[r²SCAN+rVV10] AlSiSe (R-3m), at 600 K: 100 × F_cubic/F_harmonic at classical thermal displacements = 22, four-phonon scattering as a percentage of all scattering of heat-carrying phonons = 13, wave-like tunneling share of κL in percent = 1
[r2SCAN] BCa2ClN2 (#62), 600 K: 100 × F_cubic/F_harmonic at classical thermal displacements = 23, four-phonon scattering as a percentage of all scattering of heat-carrying phonons = 20, wave-like tunneling share of κL in percent = 21
[r2SCAN] GaO12Ru2Sr6 (#12), 300 K: 100 × F_cubic/F_harmonic at classical thermal displacements = 16, four-phonon scattering as a percentage of all scattering of heat-carrying phonons = 12
[r²SCAN+U] garnet-type F12Fe2Li3Na3, 300 K: 100 × F_cubic/F_harmonic at classical thermal displacements = 23, four-phonon scattering as a percentage of all scattering of heat-carrying phonons = 13, wave-like tunneling share of κL in percent = 51
[r2SCAN] CuPSe (#62), 300 K: 100 × F_cubic/F_harmonic at classical thermal displacements = 21, four-phonon scattering as a percentage of all scattering of heat-carrying phonons = 9, wave-like tunneling share of κL in percent = 2
[r2SCAN] GaInMgS4 (#82), 600 K: 100 × F_cubic/F_harmonic at classical thermal displacements = 27, four-phonon scattering as a percentage of all scattering of heat-carrying phonons = 14, wave-like tunneling share of κL in percent = 4
[r2SCAN] double perovskite AlCa2NbO6, 600 K: 100 × F_cubic/F_harmonic at classical thermal displacements = 18, four-phonon scattering as a percentage of all scattering of heat-carrying phonons = 12, wave-like tunneling share of κL in percent = 28
[r2SCAN] CrSbSe (P213), at 600 K: 100 × F_cubic/F_harmonic at classical thermal displacements = 24, four-phonon scattering as a percentage of all scattering of heat-carrying phonons = 8, wave-like tunneling share of κL in percent = 2